| Compound | Case | Theory | Remark | Result |
|---|---|---|---|---|
| H2O2 adsorbed on bare C54-TiSi2(001) | coverage 0.64 per nm², intact | r2SCAN+rVV10 | not checked against measurements; the thin slab distorts; the surface is metastable, as it has a lower form; at best metastable, as a reacted form is lower in r2SCAN+rVV10 | adsorption energy, negative when adsorption is favourable -1.18 eV |
| HCl adsorbed on the Al/Co termination of CoAl(110) | - | rev-vdW-DF2 | this method missed its lab check | surface binding energy of the adsorbate, Eb (negative if bound) -0.26 eV |
| CF2 adsorbed on Ge(100)-(2×1), with one Cl on each dimer atom | coverage 0.78 per nm², intact | r2SCAN+rVV10 | not checked against measurements; distant slab atoms move, so it may depend on the cell's size; at best metastable, as a reacted form is lower in r2SCAN+rVV10; a bond of the surface opens | adsorption energy, negative when adsorption is favourable -0.64 eV |
| SO2Cl2 adsorbate on a hydroxylated α-Al2O3(0001) surface with a bridging OH coverage of 15.3 per nm² | non-dissociative adsorption, θ = 0.73 nm⁻² | r2SCAN+rVV10 | not checked against measurements | adsorption energy, negative when adsorption is favourable -0.50 eV |
| EtOH adsorbed on Si(111), with one CH3 on each top Si atom | non-dissociative adsorption, θ = 0.87 nm⁻² | r2SCAN+rVV10 | not checked against measurements | adsorption energy, negative when adsorption is favourable -0.24 eV |
| TiBr4 on an initially clean TiO2(101) surface, anatase polymorph | non-dissociative adsorption, θ = 0.86 nm⁻² | HSE06-D3//r2SCAN+rVV10 | not checked against measurements | adsorption energy, negative when adsorption is favourable -2.23 eV |
| CO2 adsorbed on Rh(111) precovered with 11.9 F per nm² | 1.01 nm² cell | rev-vdW-DF2 | this method missed its lab check on clean surfaces | surface binding energy of the adsorbate, Eb (negative if bound) -0.38 eV |
| Zn(C2H5)2 adsorbed on Mo(110) | - | RPBE//rev-vdW-DF2 | the same calculation in rev-vdW-DF2 missed its lab check; some starts fell apart, so it may be short-lived | surface binding energy of the adsorbate, Eb (negative if bound) -0.44 eV; formation energy (reference species: Zn(s), CH4(g), H2(g)) 3.33 eV |
| atomic O on GaN(0001) with three NH2 and one NH3 per four top Ga atoms | areal density of adsorbates: 0.95 nm⁻² | HSE06-D3//r2SCAN+rVV10 | not checked against measurements; the slab has an unscreened polarization field | adsorption energy, negative when adsorption is favourable -2.75 eV; adsorption energy referenced to half a gas-phase O2 molecule -0.04 eV |
| EtSH adsorbed on aminated monoclinic HfO2(001), with 3.8 bridging NH2 and 3.8 bridging OH per nm² | coverage 0.95 per nm², intact | RPA@PBEsol//r2SCAN+rVV10 | not checked against measurements; the surface is metastable, as it has a lower form | adsorption energy, negative when adsorption is favourable -0.52 eV |
| SiMe2(NMe2)2 adsorbed on hydroxylated hexagonal La2O3(0001), with 10.0 OH per nm² | non-dissociative adsorption, θ = 0.83 nm⁻² | RPBE-D3//r2SCAN+rVV10 | not checked against measurements; one of several forms of this termination; the surface is metastable, as it has a lower form | adsorption energy, negative when adsorption is favourable -1.01 eV |
| SiH2(NEt2)2 adsorbed on bare CoSi2(111), ending in a Si-Co-Si trilayer | coverage 0.91 per nm², intact | rev-vdW-DF2 | not checked against measurements; partly dissociated, with a bond stretched by over 18%; at best metastable, as a reacted form is lower in r2SCAN+rVV10 | adsorption energy, negative when adsorption is favourable -1.95 eV |